Calculated properties

| Compound | Symmetry | Case | Method | Result |
|---|---|---|---|---|
| tetragonal BaGe₄ | I4/mmm | - | GGA-PBEsol | density 6.013 g/cm³; mean distance to the nearest neighbour 2.835 Å; lattice constant a 4.714 Å; lattice constant c 10.63 Å; mean distance from the Ge site to its first shell of neighbours 2.679 Å |
| gamma-molybdenum monocarbide | P6̄m2 | - | r²SCAN | density of states within about 0.2 eV of the Fermi level 0.194 states/eV per atom; mean Fermi velocity 5.839 10⁵ m/s |
| Bi2Sb2SeTe5 | - | sheet | HSE06+D3(BJ) | electron affinity 4.32 eV |
| In8P5As3 | Pm | +2.4% uniaxial strain along [100] | GFN1-xTB (tight binding) | energy relative to the unstrained cell 4.268 meV/atom; uniaxial stress, positive in tension 2.142 GPa |